When CaLa3Au2Si2 (P1) is calculated with r²SCAN, the density ρ is 7.001 g/cm³, the average nearest-neighbour interatomic distance is 2.965 Å, the lattice parameter along the a axis is 7.544 Å, the unit cell dimension b is 7.547 Å, the lattice parameter c is 8.482 Å and the average of the 2 shortest interatomic distances from the Au site is 2.830 Å.
When FeSb2O6 (P312) is calculated with r²SCAN, the density ρ is 6.428 g/cm³ and the average nearest-neighbour interatomic distance is 2.014 Å.
When Mo$_2$NiRuSi$_2$ (F-43m, cubic) is calculated with r²SCAN, the density ρ is 7.373 g/cm³, the average nearest-neighbour interatomic distance is 2.437 Å and the lattice parameter along the a axis is 11.37 Å.
We ran HSE06 on F$_4$O$_2$Rb$_2$Te (I4/m, tetragonal) and found that its density ρ is 3.741 g/cm³ and its average nearest-neighbour interatomic distance is 2.124 Å.
When As$_4$Cd$_2$GeSi (I-42m, tetragonal) is calculated with r²SCAN, the density ρ is 5.242 g/cm³, the average nearest-neighbour interatomic distance is 2.463 Å, the lattice parameter along the a axis is 5.677 Å, the lattice parameter c is 12.29 Å and the average of the 4 shortest interatomic distances from the Ge site is 2.496 Å.
When NbAlF3 (Pm-3m) is calculated with r²SCAN, the density ρ is 3.801 g/cm³, the average nearest-neighbour interatomic distance is 2.306 Å, the lattice parameter along the a axis is 4.259 Å and the average of the 12 shortest interatomic distances from the Al site is 3.012 Å.
When Co$_7$In (Fm-3m, cubic) is calculated with r²SCAN, the density ρ is 9.056 g/cm³, the average nearest-neighbour interatomic distance is 2.576 Å, the lattice parameter along the a axis is 7.286 Å and the average of the 12 shortest interatomic distances from the Co site is 2.576 Å.
We ran HSE06 on Mg2Zn5O7 (Imm2) (Imm2 order with 43% unlike pairs) and found that its density ρ is 4.833 g/cm³, its average nearest-neighbour interatomic distance is 1.975 Å, its lattice parameter along the a axis is 3.243 Å, its unit cell dimension b is 22.68 Å and its lattice parameter c is 4.555 Å.
We ran r²SCAN on BiCdSSe (R3m, rhombohedral) and found that its density ρ is 7.194 g/cm³, its average nearest-neighbour interatomic distance is 2.890 Å, its lattice parameter along the a axis is 4.173 Å, its lattice parameter c is 19.86 Å and its average of the 6 shortest interatomic distances from the Cd site is 2.900 Å.
We ran r²SCAN on GeHf$_2$NbO$_8$ (Cmmm, orthorhombic) and found that its density ρ is 7.771 g/cm³, its average nearest-neighbour interatomic distance is 1.981 Å, its lattice parameter along the a axis is 6.650 Å, its unit cell dimension b is 6.656 Å, its lattice parameter c is 6.282 Å and its average of the 6 shortest interatomic distances from the Nb site is 2.034 Å.
We ran r²SCAN on CuNi$_2$Sn$_4$ (R-3m, rhombohedral) and found that its density ρ is 8.331 g/cm³, its average nearest-neighbour interatomic distance is 2.576 Å, its lattice parameter along the a axis is 4.180 Å, its lattice parameter c is 25.91 Å and its average of the 8 shortest interatomic distances from the Cu site is 2.684 Å.
When Ir$_4$MnSc (F-43m, cubic) is calculated with r²SCAN (remark: not the ground state), the density ρ is 14.67 g/cm³, the average nearest-neighbour interatomic distance is 2.737 Å, the lattice parameter along the a axis is 7.326 Å and the average of the 6 shortest interatomic distances from the Ir site is 2.590 Å.
We ran r²SCAN on AgNb$_8$ (I4/mmm, tetragonal) and found that its density ρ is 8.731 g/cm³, its average nearest-neighbour interatomic distance is 2.831 Å, its lattice parameter along the a axis is 9.770 Å, its lattice parameter c is 3.391 Å and its average of the 14 shortest interatomic distances from the Ag site is 3.064 Å.
We ran r²SCAN on Ti6AlPb (P-6m2) and found that its density ρ is 6.162 g/cm³, its average nearest-neighbour interatomic distance is 2.893 Å, its lattice parameter along the a axis is 5.857 Å, its lattice parameter c is 4.729 Å and its average of the 12 shortest interatomic distances from the Pb site is 2.925 Å.
We ran r²SCAN on MoSi$_2$Ti$_3$ (P-3m1, trigonal) and found that its density ρ is 5.526 g/cm³, its average nearest-neighbour interatomic distance is 2.582 Å, its lattice parameter along the a axis is 4.422 Å, its lattice parameter c is 5.247 Å and its average of the 14 shortest interatomic distances from the Si site is 2.916 Å.
We ran HSE06 on copper aluminium disulphide (P6$_3$/mmc, hexagonal) and found that its density ρ is 3.452 g/cm³, its average nearest-neighbour interatomic distance is 2.216 Å, its lattice parameter along the a axis is 3.540 Å, its lattice parameter c is 13.71 Å and its average of the 4 shortest interatomic distances from the S site is 2.345 Å. Experimentally, CuAlS2 (chalcopyrite, I-42d) has a density of 3.47 g/cm³.